{"formula": "Te1 Zr1", "case": "neutral V_Te in a sheet, supercell of 36 atoms", "xc": "r2SCAN", "largest on-site spin moment [μB]": 0.000}
{"formula": "orthorhombic Cu1 Gd1 O3", "sg": "No. 62", "case": "(100) facet, 6.2 Å thick film", "xc": "PBEsol", "largest on-site spin moment [μB]": 6.849}